DFT results

Formula; Theory; Remark; Thermochemical onset at 0 K [eV]
F-atom loss on electron ionization of gaseous CoF2(OH) (products: CoF(OH)⁺ + F + 2 e⁻); r²SCAN-D4//ωB97X-D3(BJ); not checked against measurements; 13.33
gas-phase dissociative electron attachment e⁻ + SnMeCl3 → SnMeCl2⁻ + Cl; ωB97M-V//ωB97X-D3(BJ); not checked against measurements; 0.66